First-principles data

* baddeleyite-type HfO$_2$, S$_{\mathrm{O}}$–Sc$_{\mathrm{Hf}}$ pair: r2SCAN meta-GGA (remark: S_O–Sc_Hf(+5) may not be converged; the host may rearrange around S_O(+6); S_O(+6) may not be converged; a level of S_O–Sc_Hf may be missing) binding energy of the complex (positive if bound) for (S$_{\mathrm{O}}$-Sc$_{\mathrm{Hf}}$)[5+] formed from S$_{\mathrm{O}}$[6+] + Sc$_{\mathrm{Hf}}$[1-] 1.99 eV
* α-quartz SiO$_2$ (P3$_2$21), B$_{\mathrm{Si}}$–N$_{\mathrm{O}}$ pair: HSE06 hybrid DFT (remark: B_Si–N_O(+3) may not be converged; the host may rearrange around B_Si–N_O(+3)) binding energy of the complex (positive if bound) for (B$_{\mathrm{Si}}$-N$_{\mathrm{O}}$)[3+] formed from B$_{\mathrm{Si}}$[1+] + N$_{\mathrm{O}}$[1+] + h⁺ 2.90 eV
* monoclinic ZrO$_2$, Mg$_{\mathrm{Zr}}$–Ti$_{\mathrm{Zr}}$ pair: HSE06 hybrid DFT (remark: the host may rearrange around Mg_Zr–Ti_Zr(+2); the host may rearrange around Mg_Zr(+2); the host may rearrange around Ti_Zr(+2)) binding energy of the complex (positive if bound) for Fermi level at the host's own trapped hole's level -0.33 eV
* β-Ga$_2$O$_3$ (C2/m), Mg$_{\mathrm{Ga}}$–V$_{\mathrm{O}}$ pair: HSE06 hybrid DFT binding energy of the complex (positive if bound) for (Mg$_{\mathrm{Ga}}$-V$_{\mathrm{O}}$)[1+] formed from Mg$_{\mathrm{Ga}}$[1-] + V$_{\mathrm{O}}$[2+] 0.79 eV, binding energy of the complex (positive if bound) for (Mg$_{\mathrm{Ga}}$-V$_{\mathrm{O}}$)[1-] formed from Mg$_{\mathrm{Ga}}$[1-] + V$_{\mathrm{O}}$[0] 0.27 eV
* alpha-Al$_2$O$_3$, V$_{\mathrm{Al}}$–H$_{\mathrm{i}}$ pair: HSE06 hybrid DFT (remark: the host may rearrange around v_Al–H_i(+2); the host may rearrange around v_Al(+1); v_Al can rearrange into a lower defect) binding energy of the complex (positive if bound) for (V$_{\mathrm{Al}}$-H$_{\mathrm{i}}$)[2+] formed from V$_{\mathrm{Al}}$[1+] + H$_{\mathrm{i}}$[1+] 1.46 eV
* HfZrO$_4$ (Pc), La$_{\mathrm{Hf}}$–La$_{\mathrm{Zr}}$ pair, modeled as an ordered alloy: r2SCAN meta-GGA (remark: the host may rearrange around La_Hf–La_Zr(+1); the host may rearrange around La_Hf(+1)) binding energy of the complex (positive if bound) for (La$_{\mathrm{Hf}}$-La$_{\mathrm{Zr}}$)[1+] formed from La$_{\mathrm{Hf}}$[1+] + La$_{\mathrm{Zr}}$[0] 0.34 eV
* 4H-SiC (P6$_3$mc), C$_{\mathrm{i}}$–F$_{\mathrm{i}}$ pair: HSE06 hybrid DFT (remark: the host may rearrange around C_i–F_i(0)) binding energy of the complex (positive if bound) for neutral defects 3.11 eV
* zinc-blende GaSb (F-43m), Si on Sb's site next to a vacancy of Sb: r2SCAN meta-GGA (remark: Si_Sb–v_Sb(-2) can rearrange into a lower defect; the host may rearrange around Si_Sb–v_Sb(-2); Si_Sb–v_Sb can rearrange into a lower defect; v_Sb(-1) can rearrange into a lower defect; v_Sb can rearrange into a lower defect) binding energy of the complex (positive if bound) for (Si$_{\mathrm{Sb}}$-V$_{\mathrm{Sb}}$)[2-] formed from Si$_{\mathrm{Sb}}$[1-] + V$_{\mathrm{Sb}}$[1-] -0.04 eV